Calculated properties

formula & space group & system & functional & M_tot per cell [μB] & highest spin moment of any atom [μB] \\
\hline
TiGaF5 & C2/c & neutral Ga vacancy, 28-atom cell & WC & 1 & 0.363 \\